Computed values

Task: estimate the rVV10 result for a free-standing 2D crystal of PdCr2Te6 (space group P-31m, #162) (1 layer).
Answer: work function 5.18 eV